Calculations on the (100) Co₂Sb surface (space group P4/nmm) (3.7 Å thin film) with LDA yield a magnetic moment per atom of 0.83 μB/atom.
Calculations on W₂MoS₈O (space group Cmmm) with PBEsol (remark: doubtful: the cell and its end members may not have kept one structure) yield a formation energy referenced to the Cmmm phases of W₂MoO₉ and W₂MoS₉ of 184.8 meV atom⁻¹.
Calculations on Ba2ZnTeO6 (space group Fm-3m) with PBEsol yield an arithmetic mean of the Voigt and Reuss shear moduli of 62.05 GPa, a polycrystalline Young's modulus (Hill) of 160.9 GPa, a C11 of 179.4 GPa, a C12 of 108.4 GPa, a C44 of 90.13 GPa and a polycrystalline Poisson's ratio ν (Hill average) of 0.297.
With r²SCAN, we obtain for Sr₂ZrTiO₆ (space group I4/m) a formation enthalpy of -3.56 eV per atom.